## gas-phase dissociation AsH(NHMe)2⁺ → As(NHMe)2⁺ + H
ωB97M-V//ωB97X-D3(BJ) results
remark: not checked against measurements
fragmentation energy at 0 K: 0.89 eV

## amorphous oxide with a metal composition of In:Ga:Zn = 3:1:1, In atom (bonded to 5 O at 2.06 to 2.27 Å), no defects, quench #3
r2SCAN results
remark: such values missed their lab check, which had only other elements; a learned potential made the glass; the sign means little, as η is near 1
¹¹⁵In NMR quadrupolar coupling parameter C_Q: 242 MHz
quadrupolar asymmetry: 1

## H loss from adsorbed HN(CH3)2 to give N(CH3)2* and H* on β-Mo2N(001) with Mo/N termination
harmonic transition-state theory on rev-vdW-DF2 results
remark: this method missed its lab check on barriers
log10 kf(200 °C) in s⁻¹: 4.8
log10 kf(300 °C) in s⁻¹: 6.3
log10 kf(400 °C) in s⁻¹: 7.3
log10 kb (s⁻¹ per site, unit coverages) at 300 °C: 4.1
common logarithm of the reaction probability per molecule striking the surface from the gas at 300 °C: 0.0

## RuAl (Pm-3m, cubic), vacancy-mediated iron diffusion, Al-site species + V_Al pair, chemical-potential range cut off by elemental precipitation or spontaneous vacancies, stability against other compounds not imposed
RPBE on r²SCAN geometries results
remark: the same calculation in r2SCAN missed its lab check; the vacancy wasn't relaxed in its final electronic state; diffusion in real samples may be far faster
Ru-rich activation energy for diffusion via equilibrium vacancies: 5.85 eV
Al-rich activation energy for diffusion via equilibrium vacancies: 7.12 eV

## a 4-atom Al cluster on Al(111), lowest form found, unreacted with the surface
PBEsol results
remark: the same calculation in r2SCAN+rVV10 missed its lab check
Eb = [n E_adatom/slab − E_cluster/slab − (n − 1) E_slab]/n: 0.42 eV
E_detach (one atom to an isolated adatom): 0.62 eV
energy per metal atom referenced to the bulk phase of the metal: 0.42 eV
binding energy per atom relative to free atoms (positive = bound): 3.39 eV
dissociation energy into adsorbed 2-atom and 2-atom clusters: 0.85 eV

## Al3O3N (amorphous), reaction Al-N + H2O → Al-OH + H-N of one molecule with one Al-N bond, at one 1.87 Å bond picked for a low transition state, with the attacked Al bonded to 2 O and 2 N, and the leaving N to 4 Al at angles of 82°, 110° and 156° to the bond, in the product
r²SCAN+rVV10 results
remark: a learned potential made the glass; other bonds change too
QTAIM charge of the attacked Al center: 2.46 e
Bader charge on the leaving N atom: -2.07 e
net Bader charge on the reacting molecule's O: -1.48 e
net atomic charge of the transferred H from Bader analysis: 0.44 e

## fluorinated monoclinic HfO2(-111), with 18.3 F per nm², reaction Hf* + 4 F* + 2 HBr(g) → Hf vacancy + HfF2Br2(g) + 2 HF(g) at a top Hf atom (originally bonded to already come out onto the surface, 6.3 Å from its site, and has 6 F), in a rebuilt form of the surface, 1.31 nm² cell
RPBE//r²SCAN+rVV10 results
remark: r2SCAN+rVV10 missed its lab check on which materials etch; the surface has many rebuilt forms, and lower ones may exist; the surface is metastable, as it has a lower form
net reaction energy per atom removed: 1.49 eV

## the Σ29 (423)[11-2] symmetric tilt grain boundary in fcc Rh
PBEsol results
remark: not checked against measurements
separation energy: 4.09 J/m^2